Computed values

HSE06 run on CoGaPdSc (F-43m, cubic) (remark: not the ground state) finished: enthalpy of formation = -0.8 eV per atom
PET-OMat-S (machine-learned potential) run on BCCo4Sc2Si2 (Amm2, orthorhombic) finished: enthalpy of formation = -0.6 eV per atom
LDA run on GaP (P-6m2, hexagonal) finished: enthalpy of formation = 0.1 eV per atom; vs experimental value: GaP (F-43m): formation enthalpy -24 kcal/mol (298 K)
N12 run on AlCa2O6V (Fm-3m, cubic) finished: enthalpy of formation = -2.8 eV per atom
LAK run on N2SeZr2 (P-3m1, trigonal) (remark: doubtful: it includes the strain energy of another functional's geometry) finished: enthalpy of formation = -1.8 eV per atom
PET-OMat-S (machine-learned potential) run on In2HfN3 (P-3m1) finished: enthalpy of formation = -0.3 eV per atom
r2SCAN run on MgInAlS4 (I-4) finished: enthalpy of formation = -1.2 eV per atom
r2SCAN run on CdO3SnZn (P-3m1, trigonal) finished: enthalpy of formation = -1.1 eV per atom
PBEsol run on Cd2S2Te3Zn3 (Cm, monoclinic) finished: enthalpy of formation = -0.5 eV per atom
PBEsol run on Co4Ge4LuY (Cmmm, orthorhombic) finished: enthalpy of formation = -0.7 eV per atom
r2SCAN run on C2GaHf4In (P-6m2, hexagonal) finished: enthalpy of formation = -0.9 eV per atom
r2SCAN run on AgW3 (Cmmm, orthorhombic) finished: enthalpy of formation = 0.4 eV per atom
r2SCAN run on Co2NiSi3P6 (C2) finished: enthalpy of formation = -0.2 eV per atom
rVV10 run on β-O2Se (Pmc21, orthorhombic) finished: enthalpy of formation = -0.8 eV per atom; vs experimental value: O2Se (P42/mbc): formation enthalpy -225 kJ/mol (298 K)
rVV10 run on O4Sn3Zn (Amm2, orthorhombic) finished: enthalpy of formation = -1.4 eV per atom
PBEsol run on AgGa2NaO4 (R-3m, rhombohedral), periodic 2/2 multilayer finished: enthalpy of formation = -1.5 eV per atom
HSE06 run on PdAuO2 (P63/mmc) (remark: doubtful: it includes the strain energy of another functional's geometry) finished: enthalpy of formation = 0.4 eV per atom
BEEF-vdW run on Ag2BaPd (R-3m, rhombohedral) finished: enthalpy of formation = -0.3 eV per atom
BEEF-vdW run on Sc2CdIn (Fm-3m) finished: enthalpy of formation = -0.3 eV per atom
SCAN run on CoCrFeSi (F-43m, cubic) (remark: doubtful: it includes the strain energy of another functional's geometry) finished: enthalpy of formation = -0.3 eV per atom
LDA run on Y3GaO (Pm-3m) finished: enthalpy of formation = -1.6 eV per atom
MS-PBEl run on CsF6FrPb2 (Fm-3m, cubic) finished: enthalpy of formation = -2.4 eV per atom
HSE06 run on BaNNbO2 (P4mm, tetragonal) finished: enthalpy of formation = -2.4 eV per atom
r2SCAN run on O5SnW (Amm2, orthorhombic) finished: enthalpy of formation = -1.9 eV per atom
r2SCAN run on LiNa2S4Ta (P-42m, tetragonal) finished: enthalpy of formation = -1.3 eV per atom
PBEsol run on Au2InO4 (I41/a, tetragonal) finished: enthalpy of formation = -0.6 eV per atom
MACE-MPA-0 (machine-learned potential) run on SnGe9 (I-4m2) finished: enthalpy of formation = 0.0 eV per atom
r2SCAN run on KBrCl2 (R-3m) finished: enthalpy of formation = -1.2 eV per atom
r2SCAN run on NiTi2V (P4/mmm, tetragonal) finished: enthalpy of formation = -0.2 eV per atom
HSE06 run on BrGdO (P4/nmm, tetragonal) finished: enthalpy of formation = -2.1 eV per atom
PBEsol run on Co3Si4V (R3, rhombohedral) finished: enthalpy of formation = -0.6 eV per atom
MACE-MPA-0 (machine-learned potential) run on Ag6Al (C2/m, monoclinic) finished: enthalpy of formation = 0.0 eV per atom